Simulation summary

According to r2SCAN, Mo on Al's site in wurtzite AlN (P63mc) (charge +1, 2 unpaired electrons) has a Mo-N bond length (3 nearest N atoms) of 1.97 Å, a force constant k of the Mo–N stretch (3 nearest N atoms) of 13.7 eV/Å², an interatomic distance r(Mo–N) to the 4th closest N atom of 2.06 Å and a spring constant along the line from molybdenum to the 4th closest nitrogen atom of 8.9 eV/Å².